First-principles data

MnCoFe5Ni (P4/mmm) / PBE / volume per atom: 11.6 Å³ per atom